First-principles data

crystal & case & method & remark & result \\
\hline
hexagonal BN & beryllium on the boron site adjacent to a vacancy on the nitrogen sublattice, at the measured lattice, charge -1, spin 1/2, about C2v symmetry, nucleus: N with 3 B at 1.43 to 1.47 Å, 1.47 Å from the atom with the most spin, mean of 2 alike & PBEsol on HSE06 geometries & - & a$_{iso}$(¹⁴N) -2.90 MHz; ¹⁴N anisotropic hyperfine constant b (A∥ = a + 2b) 0.30 MHz; ¹⁴N nuclear quadrupole coupling constant 0.39 MHz; net spin within the atom's Voronoi cell 0.009 electrons \\
amorphous Si$_{40}$O$_{40}$N$_{18}$C$_{10}$H$_{14}$ cell representing SiOCN with 11 at.% H & reaction Si-O + HCl → Si-Cl + H-O of one molecule with one Si-O bond, one 1.63 Å bond screened for low saddle-point and product energies, nearest neighbours 4 O for the attacked Si and 2 Si for the leaving O, whose bond angle is 144° & transition-state theory on r2SCAN+rVV10 & not checked against measurements; the glass is a bond-switching model; no tunnelling or back reaction & log10 prefactor (s⁻¹, incl. ZPE term, 25 °C) 11.3; log10 of the rate constant in s⁻¹ from the pre-reaction complex at 400 °C 4.6; log10 of the reaction rate per bond in s⁻¹ at 400 °C, in equilibrium with the gas at 1 bar 1.9; log10 prefactor (s⁻¹, incl. ZPE term, 400 °C) 11.3; log10 of the rate constant in s⁻¹ from the pre-reaction complex at 900 °C 7.4; log10 of the reaction rate per bond in s⁻¹ at 900 °C, in equilibrium with the gas at 1 bar 3.3 \\
Ga vacancy with added 3 H near the interface of pseudomorphic Al0.25Ga0.75N on GaN(0001) & 4.2 Å into the Al0.25Ga0.75N from interface 1, the Ga face, (0001), of GaN against Al0.25Ga0.75N & r2SCAN & one site in one model; the defect moves or rebonds away from this site; not checked against measurements & binding energy vs. 3 free H atoms (bound if > 0), Fermi energy at the valence-band maximum of GaN 13.70 eV \\
step SiI$_2$CH$_3$* → CH$_3$* + SiI$_2$* on the tetragonal polymorph of MoSi$_2$, (110) facet, Mo/Si-terminated & - & optB88-vdW//rev-vdW-DF2 & the same calculation in rev-vdW-DF2 missed its lab check & activation energy (E$_a$) relative to the adsorbed reactant state 1.98 eV \\